Within DD-PBE0 on HSE06 geometries, the Lu-Al pair (Lu$_\text{Hf}$–Al$_\text{Hf}$) in monoclinic HfO$_2$ (space group P2$_1$/c) (charge -1, spin 1/2, about C1 symmetry, nucleus: Hf with 7 O at 2.03 to 2.28 Å, 3.72 Å from the atom with the most spin) (remark: this charge is never the stable one) is found to have an integrated spin magnetization in the atom's Voronoi volume of 0.000 electrons.

Within PBEsol on HSE06 geometries, the Cl-Se pair (Cl$_\text{i}$–Se$_\text{Si}$) in Si (charge 0, spin 1/2, about Cs symmetry, nucleus: Se with 3 Si at 2.41 to 2.47 Å and 1 Cl at 2.69 Å, part of the defect, 2.46 Å from the atom with the most spin) (remark: probably depends on the cell's size; sensitive to the k-mesh) is found to have an integrated spin magnetization in the atom's Voronoi volume of 0.037 electrons.

The Ti-Cl pair (Ti$_\text{Si}$–Cl$_\text{C}$) in 4H-SiC (space group P6$_3$mc) (4H polytype, charge +2, spin 1/2, on the quasi-cubic site of C and the quasi-cubic site of Si, about Cs symmetry, nucleus: Si with 3 C at 1.82 to 1.83 Å and 1 Cl at 2.28 Å, 3.9 Å from the atom with the most spin, mean of 2 alike) was studied in r²SCAN on HSE06 geometries, where its integrated spin magnetization in the atom's Voronoi volume equals 0.014 electrons.

Within r²SCAN on HSE06 geometries, the Y-Al pair (Y$_\text{Zr}$–Al$_\text{Hf}$) in hafnium zirconium oxide HfZrO$_4$ (space group Pc) (polar orthorhombic phase, Hf and Zr in alternate (001) planes, charge -1, spin 1/2, about C1 symmetry, nucleus: Y with 7 O at 2.13 to 2.45 Å, part of the defect, 2.45 Å from the atom with the most spin) (remark: this charge is never the stable one) is found to have an integrated spin magnetization in the atom's Voronoi volume of -0.003 electrons.